trigonal Hf1 S8 Sn1 Zr2 (P3m1, No. 156), Sb_S (site 1 of 8), substituted fraction x = 1/24
functional: rVV10
ΔE_sub: 2.1 eV

trigonal Cr1 F6 Mg1 Rb1(11-20) surface (P312, No. 149), slab thickness = 7.8 Å
functional: r2SCAN+rVV10
remark: doubtful: it includes the strain energy of another functional's geometry
specific surface energy: 0.8 J/m²